Calculated properties

LaNiSn₃ (Cmmm, no. 65) | DFT-r2SCAN | mean Bader charge (La) 1.44 e | mean Bader charge (Ni) -0.59 e | mean Bader charge (Sn) -0.28 e
CrZrNbO6 (P42nm) | r2SCAN+U | mean Bader charge (Cr) 1.93 e | mean Bader charge (Zr) 2.71 e | mean Bader charge (Nb) 2.91 e | mean Bader charge (O) -1.26 e
CaCoGe2O6 (C2/c) | r2SCAN+U | mean Bader charge (Ca) 1.64 e | mean Bader charge (Co) 1.45 e | mean Bader charge (Ge) 2.44 e | mean Bader charge (O) -1.33 e
Ba₂PdGa₁₀ (I4/mmm, no. 139) | DFT-r2SCAN | mean Bader charge (Ba) 1.19 e | mean Bader charge (Pd) -0.89 e | mean Bader charge (Ga) -0.15 e